Hf0.5Zr0.5O2 with the monoclinic P21/c structure, Y acceptors on 12.5% of the cation sublattice, O-site vacancies (3.12%) providing charge compensation, zero external stress, random alloy modelled by one Hf14Zr14Y4O62 SQS by PBEsol (remark: not checked against measurements) -> energy relative to the polar orthorhombic Pca2_1 phase -29.1 meV per formula unit
non-polar Pbcn phase of HfO2, relaxed lattice, no epitaxial constraint by PBEsol (remark: not checked against measurements) -> energy relative to the polar orthorhombic Pca2_1 phase 62.6 meV per formula unit
tetragonal (P42/nmc) Hf0.5Zr0.5O2 with Si on 3.12% of the cation sites, stress-free, one quasi-random Zr16Hf15SiO64 cell by HSE06 on r²SCAN+rVV10 geometries (remark: the same calculation in r2SCAN+rVV10 missed its lab check) -> energy relative to the polar orthorhombic Pca2_1 phase 4.8 meV per formula unit
antipolar orthorhombic (Pbca) HfO2 with Lu on 18.8% of the cation sites and compensating vacancies on 4.69% of the O sites, stress-free, one quasi-random Hf26Lu6O61 cell by HSE06 on r²SCAN+rVV10 geometries (remark: not checked against measurements; the polar phase is strongly distorted; a more distorted form of the stress-free polar phase is lower) -> energy relative to the polar orthorhombic Pca2_1 phase -25.9 meV per formula unit
antipolar orthorhombic (Pbca) ZrO2 co-doped with 6.25 cat.% Ga and 6.25 cat.% Nb, zero external stress, random alloy modelled by one Zr28Ga2Nb2O64 SQS by r²SCAN+rVV10 (remark: not checked against measurements) -> energy relative to the polar orthorhombic Pca2_1 phase 4.3 meV per formula unit
Zr-doped Pbcn HfO2 (75 cat.% Zr), zero external stress, random alloy modelled by one Zr24Hf8O64 SQS by PBEsol (remark: not checked against measurements) -> energy relative to the polar orthorhombic Pca2_1 phase 96.5 meV per formula unit
monoclinic (P21/c) HfO2 with Zr on 25% of the cation sites, with the dopants filling adjacent cation planes in turn, normal to the polar phase's a axis, stress-free, Hf24Zr8O64 cell by PBEsol (remark: not checked against measurements) -> energy relative to the polar orthorhombic Pca2_1 phase -58.5 meV per formula unit
tetragonal (P42/nmc) phase of Hf0.5Zr0.5O2 doped with Zn on 3.12% of cation sites, with 1.56% of the O sites vacant for charge compensation, zero external stress, random alloy modelled by one Zr16Hf15ZnO63 SQS by r²SCAN+rVV10 (remark: this method missed its lab check) -> energy relative to the polar orthorhombic Pca2_1 phase 33.9 meV per formula unit
Y+Ta co-substituted Hf0.5Zr0.5O2 with the tetragonal P42/nmc structure (cation-site fractions: 6.25% Y, 6.25% Ta), zero external stress, random alloy modelled by one Hf14Zr14Y2Ta2O64 SQS by PBEsol (remark: the same calculation in r2SCAN+rVV10 missed its lab check) -> energy relative to the polar orthorhombic Pca2_1 phase 36.3 meV per formula unit
m-phase HfO2 (space group P21/c) with 12.5% Ce on the cation sublattice in a clustered, adjacent-site configuration, fully relaxed Hf28Ce4O64 supercell by HSE06 on r²SCAN+rVV10 geometries (remark: not checked against measurements) -> energy relative to the polar orthorhombic Pca2_1 phase -43.2 meV per formula unit
non-polar orthorhombic (Pbcn) HfO2 with N on 6.25% of the anion sites and compensating vacancies on 3.12% of the O sites, fully relaxed Hf32O58N4 supercell by r²SCAN (remark: not checked against measurements) -> energy relative to the polar orthorhombic Pca2_1 phase 93.6 meV per formula unit
Hf0.5Zr0.5O2 with the monoclinic P21/c structure, Cr acceptors on 6.25% of the cation sublattice, O-site vacancies (1.56%) providing charge compensation, zero external stress, random alloy modelled by one Hf15Zr15Cr2O63 SQS by r²SCAN+rVV10 (remark: not checked against measurements) -> energy relative to the polar orthorhombic Pca2_1 phase -35.4 meV per formula unit
monoclinic P21/c phase of HfO2 with 6.25% substitutional Mo on the cation sublattice, compensated by vacancies on 3.12% of the same sublattice, zero external stress, random alloy modelled by one Hf29Mo2O64 SQS by PBEsol (remark: not checked against measurements) -> energy relative to the polar orthorhombic Pca2_1 phase -62.5 meV per formula unit
HfO2 + 50 at.% Zr (cation basis), orthorhombic Pbca, antipolar, zero external stress, random alloy modelled by one Hf16Zr16O64 SQS by r²SCAN+rVV10 (remark: not checked against measurements) -> energy relative to the polar orthorhombic Pca2_1 phase -16.8 meV per formula unit
Pbca Hf0.5Zr0.5O2 doped with W on 6.25% of cation sites, charge-compensated by vacancies on 3.12% of cation sites, zero external stress, random alloy modelled by one Zr15Hf14W2O64 SQS by HSE06 on r²SCAN+rVV10 geometries (remark: not checked against measurements) -> energy relative to the polar orthorhombic Pca2_1 phase 3.8 meV per formula unit
zinc-doped Hf0.5Zr0.5O2, antipolar orthorhombic phase (Pbca), 9.38% of cation sites doped, 4.69% of oxygen sites vacant as compensation, zero external stress, random alloy modelled by one Zr15Hf14Zn3O61 SQS by PBEsol (remark: not checked against measurements) -> energy relative to the polar orthorhombic Pca2_1 phase -9.2 meV per formula unit
antipolar orthorhombic (Pbca) ZrO2 with La on 6.25% of the cation sites and compensating vacancies on 1.56% of the O sites, with the dopants filling adjacent cation planes in turn, normal to the polar phase's c axis, fully relaxed Zr30La2O63 supercell by r²SCAN (remark: not checked against measurements) -> energy relative to the polar orthorhombic Pca2_1 phase -8.1 meV per formula unit
tetragonal (P42/nmc) phase of HfO2 doped with B on 12.5% of cation sites, with 3.12% of the O sites vacant for charge compensation, zero external stress, random alloy modelled by one Hf28B4O62 SQS by LDA (remark: the same calculation in r2SCAN+rVV10 missed its lab check; the tetragonal cell is distorted, and is tetragonal only on average) -> energy relative to the polar orthorhombic Pca2_1 phase 52.5 meV per formula unit
monoclinic (P21/c) Hf0.5Zr0.5O2 with La on 12.5% of the cation sites and compensating vacancies on 3.12% of the O sites, stress-free, one quasi-random Hf14Zr14La4O62 cell by LDA (remark: not checked against measurements) -> energy relative to the polar orthorhombic Pca2_1 phase -1.3 meV per formula unit
monoclinic (P21/c) Hf0.5Zr0.5O2 with W on 12.5% of the cation sites and compensating vacancies on 6.25% of the cation sites, stress-free, one quasi-random Zr14Hf12W4O64 cell by HSE06 on r²SCAN+rVV10 geometries (remark: not checked against measurements; the polar phase is strongly distorted) -> energy relative to the polar orthorhombic Pca2_1 phase -61.2 meV per formula unit
monoclinic (P21/c) Hf0.5Zr0.5O2 with Ga on 18.8% of the cation sites and compensating vacancies on 4.69% of the O sites, stress-free, one quasi-random Hf13Zr13Ga6O61 cell by r²SCAN (remark: not checked against measurements) -> energy relative to the polar orthorhombic Pca2_1 phase -77.8 meV per formula unit
ZrO2 with the monoclinic P21/c structure, Cr acceptors on 6.25% of the cation sublattice, O-site vacancies (1.56%) providing charge compensation, zero external stress, random alloy modelled by one Zr30Cr2O63 SQS by HSE06 on r²SCAN+rVV10 geometries (remark: not checked against measurements) -> energy relative to the polar orthorhombic Pca2_1 phase -63.9 meV per formula unit
tantalum- and nitrogen-doped tetragonal HfO2 (space group P42/nmc) with Ta on 6.25% of the cation sites and N on 3.12% of the anion sites, zero external stress, random alloy modelled by one Hf30Ta2O62N2 SQS by PBEsol (remark: the same calculation in r2SCAN+rVV10 missed its lab check; the tetragonal cell is distorted, and is tetragonal only on average) -> energy relative to the polar orthorhombic Pca2_1 phase 62.5 meV per formula unit
tetragonal (P42/nmc) phase of Hf0.5Zr0.5O2 doped with Pb on 9.38% of cation sites, with 4.69% of the O sites vacant for charge compensation, zero external stress, random alloy modelled by one Zr15Hf14Pb3O61 SQS by r²SCAN+rVV10 (remark: this method missed its lab check; the tetragonal cell is distorted, and is tetragonal only on average) -> energy relative to the polar orthorhombic Pca2_1 phase -15.2 meV per formula unit